crystal  symmetry  system  theory  calculated energy band gap [eV]
TiZr2Pt  Ama2  -  HISS  0.00
Ni3AgN  #221  +1.5% equibiaxial strain in (001)  HSE06  0.00
K2ScInI4Br2  #2  -  HSE06  2.87
Al3PAs2  #139  -  LDA  0.00